Calculated properties

## thermal Ir ALD on Ir(111) using (MeCp)Ir(CHD) followed by O$_2$, doses: 10 Pa for 2 s then 100 Pa for 10 s, with 5 s purges, chd: 1,3-cyclohexadiene
a mean-field microkinetic model on r2SCAN+rVV10//rev-vdW-DF2 (worse than guessing on published processes) results
remark: this model missed its lab check; the model has no sink for the precursor's carbon, so any that stays limits growth; no sign that the precursor is stable
upper bound of the ALD temperature window, 50–400 °C scan: 400 °C

## amorphous In-Ga oxide (In:Ga = 3:1), In atom (bonded to 5 O; 3.53 Å from the defect) at interstitial H (charge +1; as a hydroxyl; nearest metals In at 2.8 Å, Ga at 2.9 Å, In at 2.9 Å, In at 3.1 Å and In at 3.1 Å)
r²SCAN results
remark: such values missed their lab check, which had only other elements; a learned potential made the glass; includes a lasting rearrangement of the glass
nuclear quadrupole interaction constant C_Q(¹¹⁵In): 100 MHz
asymmetry parameter η of the electric field gradient tensor: 0.54

## H at the coincidence interface of Rh(111) with bcc Ta(110), one solute atom per 0.75 nm², matched at 6:5 surface cells, rotated by 19.5°, Ta strained by -0.4% and -2.4%
GGA-PBEsol results
remark: the same calculation in r2SCAN missed its lab check; an idealized interface, with no sites tried inside the Ta; the conductor would break within itself first
Δ(2γ_int) per solute atom in the Rice-Wang model, solute on the Rh fracture surface (negative = embrittling): -0.68 eV

## wurtzite gallium nitride, Ta replacing Ga (TaGa)
HSE results
remark: a further charge may be stable
q$_{max}$ (stable charge states): 2 e
lower end of the stable charge-state range: 0.00 e

## oxygen-deficient ferroelectric o-phase Hf$_{0.5}$Zr$_{0.5}$O$_2$ (Pca2_1), uncompensated, O-site vacancy fraction 1.56%, uniform switching with polar-spacer interchange, (001) film, ε$_{biax}$ = -2%, one quasirandom Hf$_{16}$Zr$_{16}$O$_{63}$ cell
r²SCAN results
remark: the same calculation in r2SCAN+rVV10 missed its lab check; real films switch at far lower fields
intrinsic coercive field for forward switching, from the steepest slope of the energy path: 14.8 MV/cm
theoretical intrinsic coercivity from the steepest slope of the polarization-reversal path, backward: 12.9 MV/cm

## decomposition of SiCl$_2$CH$_3$* to CH$_3$* + SiCl$_2$* on the Si-terminated (10-11) facet of hexagonal-phase MoSi$_2$
optB88-vdW//rev-vdW-DF2 results
remark: the same calculation in rev-vdW-DF2 missed its lab check
activation barrier relative to the adsorbed reactant: 0.73 eV

## Cu$_2$O(100) slab with 5.6 bridge-bonded OH per nm² (native Cu oxide model), reaction MoF6 → MoF5* + F*, 1.43 nm² surface unit cell
HSE06-D3(BJ)//r2SCAN+rVV10 results
remark: r2SCAN+rVV10 missed its lab check on barriers; a spin crossing wasn't calculated; a structure isn't fully relaxed; an electron probably moves on adsorption; its electronic state is in doubt; the adsorbed molecule is an ion
barrier height measured from the adsorbed state: 0.91 eV

## In-Ga-Zn oxide (amorphous, 2:2:1 metal atomic ratio), Ga atom (bonded to 5 O; 3.93 Å from the defect) at interstitial H (charge -1; as H on metal; nearest metals Zn at 1.6 Å, In at 1.9 Å, In at 3.0 Å, Zn at 3.3 Å and Zn at 3.3 Å)
r²SCAN results
remark: such values missed their lab check; a learned potential made the glass; usually not the lowest form at this charge; includes a lasting rearrangement of the glass
C_Q (e²qQ/h) of ⁷¹Ga: -5.1 MHz
asymmetry parameter η of the electric field gradient tensor: 0.62